Crystal & Case & Method & Remark & (+5/+4) charge transition level above the a-InGa3Zn2O8 VBM [eV] \\
\hline
near-interface N_O in an a-HfO2/a-InGa3Zn2O8 stack & site with 2 Hf and 1 In neighbors in amorphous InGa3Zn2O8, 0.1 Å away from interface 1 & HISS & one site in one model; includes a wider rearrangement of the stack; not converged with the cell's size; the same calculation in HSE06 missed its lab check & 2.32 \\